DFT results

Formula	Case	Method	Remark	Quadrupole coupling C_Q of ¹⁷O [MHz]	Field-gradient asymmetry η
amorphous InGaZnO4	O atom (bonded to 2 In and 2 Ga; 2.86 Å from the defect) (the lower in coupling of 2 such) at an O vacancy holding one H (charge -1; as H on metal; the missing O was bonded to 3 In and 1 Zn; nearest metals Zn at 1.5 Å, Zn at 1.7 Å, Zn at 1.8 Å, Zn at 2.4 Å and Zn at 3.2 Å)	r2SCAN	such values missed their lab check; a learned potential made the glass; metals trap two of the electrons, and in HSE06 such forms are almost never as stable as charge +1; includes a lasting rearrangement of the glass	-3.08	0.84